## the aqueous cleavage of the W-O bond of WO2(OH)-OWO2OH (a cluster model of WO3) by acetic acid, 3 further explicit waters, etchant at 1 mol/L, a path on which the metal first binds the new group
LC-ωPBE-D3(BJ)/SMD//B3LYP-D4 results
remark: this method missed its lab check; includes the metal's uptake of water; the metal may hold too few waters; forms with a further bridge, which can be much lower, were left out
ΔG(separated reactants → product complex) at 25 °C: -21.4 kJ/mol

## near-interface Si2O≡Si• center with added S in HfO2/Si(001), 0.5 Å beneath the top (001) surface of Si in contact with HfO2, interface 1
HSE06 results
remark: one site in one model; a metastable level; a lower structure may be missing; the passivant also bonds to other atoms; this method missed its lab check
0/-1 CTL with respect to the VBM of Si: 0.16 eV

## hydroxylated wurtzite ZnO(0001), with 5.6 bridging OH per nm², Br atom (in Br3Sn; bonded to Sn, and to Zn of the surface; one of 2 alike) of the adsorbed product of the step O-H* + SnBr4 → O-SnBr3* + HBr, coverage 0.92 per nm²
PBEsol ΔSCF on r²SCAN+rVV10 geometries results
remark: not checked against measurements; the slab has an unscreened polarization field; the product may have lower forms
Br 3d5/2 binding energy shift relative to Br bonded to Sn in gas-phase SnBr4: -4.05 eV

## rearranged hydroxylated (OH-terminated) hexagonal La2O3(0001) surface at an adsorbed HF coverage of 6.7 nm⁻², surface area of 1.20 nm² per cell
r²SCAN+rVV10 results
remark: a rebuilt layer, which a real surface needn't reach
LUMO energy of the top half of the slab with respect to the vacuum level: -1.63 eV